First-principles data

AgSTl (Pnma, no. 62)
functional: r2SCAN meta-GGA
computed minimum direct band gap with spin-orbit coupling: 0.56 eV